At the r2SCAN meta-GGA level, tetragonal Co2 Ni1 Pd1 Pt2 in P4mm shows a D(E) averaged from about 0.4 eV below to about 0.4 eV above E_F of 0.934 states/eV per atom, a spin polarization around the Fermi energy of -68.09 % and a largest on-site spin moment of 2.207 μ_B. At the r2SCAN meta-GGA level, orthorhombic Ag1 Cu3 O4 in Fmmm shows a volume of 12 Å³ per atom. At the r2SCAN meta-GGA level, the (11-20) surface of HfAgZn in P-6m2 (6.8 Å film) shows a WF of 4.5 eV. At the HSE06 hybrid DFT level, a (10-10)-oriented trigonal Ga1 Rh3 Sc2 surface in P-3m1 (3.8 Å film) shows a WF of 3.9 eV. According to r2SCAN+D3(BJ)-ATM, a neutral Cd vacancy defect (site 2 of 4) in monoclinic Cd4 S5 Te1 Zn2 in Cm (24-atom cell) (remark: doubtful: the moment doesn't fit the electron count, so bands are partly filled on this k-mesh) has a theoretical maximum bandgap in the neighbourhood of the Fermi energy of 1.544 eV and a theoretical HOMO-LUMO energy gap ΔE_HL of 0.000 eV. According to PET-OMat-S (machine-learned potential), neutral H in an interstitial position in triclinic Cu11 La1 Ni1 in P-1 (26-atom cell, from the pure elements) has an E_f of 0.0 eV. According to GGA-PBEsol, hexagonal Ni5 Pd1 in P-6m2 has a formation energy of 0.1 eV/atom. At the PBEsol+SOC level, Zn substituting for Al in Mn2CoAl in F-43m (25% Zn) (remark: doubtful: the moment doesn't fit the electron count, so bands are partly filled on this k-mesh) shows a net magnetic moment of the simulation cell (spin only) of 29.32 μ_B, a largest on-site spin moment of 3.205 μ_B and a largest magnitude of the atomic orbital moment μ_L of 0.060 μ_B. At the r2SCAN+SOC level, a neutral Rh vacancy defect (site 1 of 2) in tetragonal Cu1 Rh3 in I4/mmm (32-atom cell) shows a D(E) averaged from about 0.4 eV below to about 0.4 eV above E_F of 1.244 states/eV per atom. At the optB86b-vdW level, a neutral Sn vacancy defect (site 2 of 3) in orthorhombic In1 Ni2 Sn1 in Pmm2 (24-atom cell) shows a D(E) averaged from about 0.4 eV below to about 0.4 eV above E_F of 0.555 states/eV per atom. At the r2SCAN+D3(BJ)-ATM level, hexagonal Ca1 Ga6 Pd4 in P-6m2 shows a formation energy of -0.6 eV/atom. According to HISS, α-PbO2 in Pbcn has a theoretical maximum bandgap in the neighbourhood of the Fermi energy of 0.816 eV and a theoretical HOMO-LUMO energy gap ΔE_HL of 0.816 eV. Experimentally, PbO2 (β, P42/mnm) has an optical gap of 1.7 eV.